Calculated properties

- GaS in No. 166, Sb atom occupying a S lattice site, 1 in 26: rVV10 substitution energy 2.39 eV
- (010)-oriented Ba$_2$SiO$_4$ surface in No. 11, 11.4 Å film: MACE-MPA-0 (machine-learned potential) surface energy 0.60 J/m²